DFT results

formula; symmetry; system; theory; result
NaBH4; P42/nmc; started as P42/nmc; CHGNet 0.3.0+D3(BJ) (machine-learned potential); volume 8.5 Å³/atom
Cs₂SrSnCl₆; P4/mmm, tetragonal; -; PBEsol; lowest optical phonon at the zone centre (negative if imaginary) -54.38 cm⁻¹
MnRhAsBi; P3m1, trigonal; -; PBE; "density 9.186 g/cm³; mean distance to the nearest neighbour 2.610 Å; lattice constant a 4.044 Å; lattice constant c 5.639 Å; mean distance from the Mn site to its 7 nearest neighbours 2.745 Å"
Ga₃Ge₂; P4/mbm, tetragonal; -; LDA; calculated band gap 0.00 eV